Computed values

* triclinic C12H18O4 [P-1]: r2SCAN with spin–orbit coupling valence spin splitting 0.00 meV, valence spin splitting coefficient α 0.00 eV Å, conduction spin splitting 0.00 meV, conduction spin splitting coefficient α 0.00 eV Å
* triclinic Si3CCl8 [P-1]: r2SCAN with spin–orbit coupling valence spin splitting 0.00 meV, valence spin splitting coefficient α 0.00 eV Å, conduction spin splitting 0.00 meV, conduction spin splitting coefficient α 0.00 eV Å
* monoclinic silicon monotelluride [Cm]: r2SCAN with spin–orbit coupling valence spin splitting 6 meV, conduction spin splitting 63 meV
* monoclinic KMgSbTe3 [P2_1/m]: r2SCAN with spin–orbit coupling valence spin splitting 0.00 meV, valence spin splitting coefficient α 0.00 eV Å, conduction spin splitting 0.00 meV, conduction spin splitting coefficient α 0.00 eV Å
* orthorhombic cuprous aluminum chloride [Pna2_1]: r2SCAN with spin–orbit coupling valence spin splitting 0.00 meV, conduction spin splitting 0.00 meV
* orthorhombic ordered Cs0.2K0.8Cl [Immm]: r2SCAN with spin–orbit coupling valence spin splitting 0.00 meV, valence spin splitting coefficient α 0.00 eV Å, conduction spin splitting 0.00 meV, conduction spin splitting coefficient α 0.00 eV Å
* Ag8SiSe6 [Pmn21]: r2SCAN with spin–orbit coupling valence spin splitting 67 meV, conduction spin splitting 0.00 meV, conduction spin splitting coefficient α 0.20 eV Å
* triclinic Pd(NH3)2(NO2)2 [P-1]: r2SCAN with spin–orbit coupling valence spin splitting 0.00 meV, valence spin splitting coefficient α 0.00 eV Å, conduction spin splitting 0.00 meV, conduction spin splitting coefficient α 0.00 eV Å
* orthorhombic C11H10Cl2N2O9 [P2_12_12]: r2SCAN with spin–orbit coupling valence spin splitting 1 meV, conduction spin splitting 0.00 meV
* monoclinic Rb2BiSbO4 [C2]: r2SCAN with spin–orbit coupling valence spin splitting 13 meV, valence spin splitting coefficient α 0.18 eV Å, conduction spin splitting 190 meV, conduction spin splitting coefficient α 0.85 eV Å
* tetragonal Cs3Ca2At2Br5 [I4/mmm]: r2SCAN with spin–orbit coupling valence spin splitting 0.00 meV, valence spin splitting coefficient α 0.00 eV Å, conduction spin splitting 0.00 meV, conduction spin splitting coefficient α 0.00 eV Å
* BiClF2 [Cmcm]: r2SCAN with spin–orbit coupling valence spin splitting 0.00 meV, valence spin splitting coefficient α 0.00 eV Å, conduction spin splitting 0.00 meV, conduction spin splitting coefficient α 0.00 eV Å